DFT results

formula; symmetry; case; theory; remark; result; expt.
cadmium tin phosphide chalcopyrite; -; sheared by +3.6% between the [110] and [001] axes; DFT-PBEsol; doubtful: the gap is so narrow that the bands may be inverted; mean electron effective mass 0.04 electron masses; unstrained CdSnP2 (I-42d): electron mass = 0.035 m_e (density-of-states)
PtPd2Tl; P4/mmm; +0.8% biaxial strain in the (001) plane; DFT-r2SCAN; -; "density of states within about 0.2 eV of the Fermi level 0.768 states/eV per atom; mean Fermi velocity 3.704 10⁵ m/s; energy relative to the unstrained cell 0.632 meV/atom; mean in-plane stress, positive in tension 0.853 GPa"; -
C9H8BrNO; P-1, triclinic; 6 GPa; rVV10; -; lowest optical phonon at the zone centre (negative if imaginary) 76.23 cm⁻¹; -
Zr4PtIn2Ga; I4mm, tetragonal; -; DFT-PBEsol; -; bulk modulus 117 GPa; -